DFT results

We ran r2SCAN meta-GGA on Co3Ga2In2 [R-3m] (+1.5% (10-10) biaxial strain, out-of-plane dimension fixed) and found that its density of states N(E) averaged over approximately E_F ± 0.2 eV is 0.876 states/eV per atom, its strain energy is 6.149 meV/atom and its average in-plane stress (tensile positive) is 4.439 GPa.

When ZrCu4Zn [F-43m] is calculated with HSE06 hybrid DFT, the density of states N(E) averaged over approximately E_F ± 0.2 eV is 0.185 states/eV per atom, the isotropic shear modulus μ (Hill approximation) is 60.74 GPa, the aggregate Young's modulus Y (VRH) is 157.5 GPa, the single-crystal elastic constant C11 is 190.3 GPa, the single-crystal elastic constant C12 is 98.45 GPa and the single-crystal elastic constant C44 is 73.26 GPa.

When AgAuNiSn [P3m1] (at 5 gigapascals) is calculated with HSEsol, the density of states N(E) averaged over approximately E_F ± 0.2 eV is 0.261 states/eV per atom.

We ran SCAN on NbNi2Si2 [I4/mmm] and found that its density of states N(E) averaged over approximately E_F ± 0.2 eV is 0.546 states/eV per atom.

When gamma′-TaCo3 is calculated with DFT-LDA, the density of states N(E) averaged over approximately E_F ± 0.2 eV is 0.995 states/eV per atom and the mean magnitude of the group velocity on the Fermi surface is 2.633 10⁵ m/s.

We ran r²SCAN+rVV10 on Fe2Ga2O5 [P-3m1] and found that its density of states N(E) averaged over approximately E_F ± 0.2 eV is 0.250 states/eV per atom, its degree of spin polarisation around E_F is -86.09 % and its largest atomic spin magnetic moment is 3.666 μB.

We ran r2SCAN meta-GGA on ordered InZrSe1.5S1.5 [Pm] (+3% (001) biaxial strain, out-of-plane dimension fixed) and found that its density of states N(E) averaged over approximately E_F ± 0.2 eV is 0.669 states/eV per atom, its strain energy is 8.072 meV/atom and its average in-plane stress (tensile positive) is 1.059 GPa.

We ran WC on B2 TiRu [Pm-3m] (-1.5% strain along the [111] axis, no transverse cell relaxation) and found that its density of states N(E) averaged over approximately E_F ± 0.2 eV is 0.264 states/eV per atom, its mean magnitude of the group velocity on the Fermi surface is 6.816 10⁵ m/s, its strain energy is 3.605 meV/atom and its uniaxial stress (+ tensile, − compressive) is -5.571 GPa.

We ran DFT (PBEsol) on VFeCoGa [F-43m] (-1.6% [001] uniaxial strain) and found that its density of states N(E) averaged over approximately E_F ± 0.2 eV is 0.812 states/eV per atom, its mean magnitude of the group velocity on the Fermi surface is 1.482 10⁵ m/s, its degree of spin polarisation around E_F is 78.05 %, its largest atomic spin magnetic moment is 0.539 μB, its magnetocrystalline anisotropy energy (MAE, easy axis positive) is -0.008 meV/atom and its magneto-crystalline anisotropy energy (MAE) per volume (positive values favour an easy axis) is -0.116 MJ/m³.

We ran DFT (PBEsol) on Mo2Si [P-31m] ((0001) in-plane biaxial strain of +0.75%) and found that its density of states N(E) averaged over approximately E_F ± 0.2 eV is 0.444 states/eV per atom, its strain energy is 0.653 meV/atom and its average in-plane stress (tensile positive) is 0.979 GPa.

We ran HSE06+D3(BJ) on HfMoPtS6 [P3m1] and found that its density of states N(E) averaged over approximately E_F ± 0.2 eV is 0.095 states/eV per atom.

We ran DFT (PBEsol) on chrome carbide [P4/mbm] ((110) in-plane biaxial strain of +1.5%) and found that its density of states N(E) averaged over approximately E_F ± 0.2 eV is 0.948 states/eV per atom, its strain energy is 6.174 meV/atom and its average in-plane stress (tensile positive) is 8.008 GPa.